Calculated properties

[DFT-HSE06] Mg5ZnN4 (space group Pmmn, no. 59): formation energy = -0.57 eV/atom
[DFT-r2SCAN] Co5Ni4 (space group I4/mmm, no. 139): formation energy = 0.00 eV/atom